Simulation summary

| formula | symmetry | system | functional | remark | result |
|---|---|---|---|---|---|
| BaSrMgSi₂O₇ | P2₁, monoclinic | valence-band holes | r2SCAN+SOC | The holes are so heavy that they may hop rather than move in bands, which the calculation assumes | S at carrier concentration 1e+18 cm⁻³ and T = 900 K 857 μV/K; S at carrier concentration 1e+19 cm⁻³ and T = 900 K 659 μV/K; S at carrier concentration 1e+20 cm⁻³ and T = 900 K 460 μV/K; S at carrier concentration 1e+21 cm⁻³ and T = 900 K 262 μV/K |
| orthorhombic copper niobate | - | - | PBEsol+U | without LO-TO splitting | top zone-centre optical mode 896 1/cm |
| In₃SnO₆ | R3̄, rhombohedral | at 600 K | r2SCAN | - | cubic anharmonicity of the forces at classical thermal amplitudes as a percentage of the harmonic term 28; percentage of the inverse lifetime of heat-carrying phonons due to four-phonon collisions 11; percentage of κ_lat carried by phonon coherences 24 |
| BaCa2Te3 | P-3m1 | electrons | r2SCAN+SOC | - | peak relaxation-time-normalized power factor at 300 K 10 ×10¹⁰ W/(m K² s); peak relaxation-time-normalized power factor at 600 K 28 ×10¹⁰ W/(m K² s); peak relaxation-time-normalized power factor at 900 K 48 ×10¹⁰ W/(m K² s) |
| Ga₂CrVO₆ | R3, rhombohedral | - | r2SCAN+U | - | spontaneous polarization 93.0 μC/cm2; switching energy barrier ΔE (upper limit) 127 meV per atom |
| CsMnF₄ | P4/n, tetragonal | - | r2SCAN+U and HSE06 | - | static dielectric constant κ 7 |
| CaInGaO₄ | Cmcm, orthorhombic | - | r2SCAN | - | highest LO frequency of the IR-active modes 719 1/cm |
| AgZnGaS₃ | Cm, monoclinic | - | r2SCAN | signs depend on the cell's orientation | piezoelectric tensor component e31 0.07 C/m2; piezoelectric tensor component e32 -0.08 C/m2; piezoelectric tensor component e33 0.10 C/m2; piezoelectric tensor component e35 0.14 C/m2 |